compound, space group, case, functional, remark, result
SrNiSi3, I4mm, "(100) face, 10.4 Å film", DFT-LDA, -, E_vac − EF 3.9 eV
ordered Ga0.875Al0.125As, Fmm2, "Si_Ga center (site 2 of 3), 1 in 14", DFT (r2SCAN), doubtful, substitution energy 1.6 eV
Zr6MnSi2, P31m, "neutral Mn_i center, 27-atom cell", DFT (r2SCAN), -, largest displacement of a host atom 1.284 Å
2H-silver, -, -, rSCAN, -, density of states within about 0.4 eV of the Fermi energy 0.265 states/eV per atom
Ca3MgGe8O20, Pm, -, DFT (PBEsol), -, excess enthalpy over a mechanical mixture of Pbam CaGe2O5 and Pbam MgGe2O5 3.971 meV/atom
FeRh2In, Fm-3m, -, DFT (PBEsol), -, net spin moment 1.1 Bohr magnetons per atom
Ru2Co3, C2/m, "(100) face, 7.2 Å film", mBEEF, -, density of states within about 0.2 eV of the Fermi energy 0.905 states/eV per atom; near-EF spin polarization -3.46 %; largest local spin magnetic moment μ_spin 2.022 Bohr magnetons
In2Ga6N7As, P3m1, "neutral V_N center (site 4 of 7), 48-atom cell", DFT-LDA, -, calculated energy separation between the highest filled and lowest empty states 0.000 eV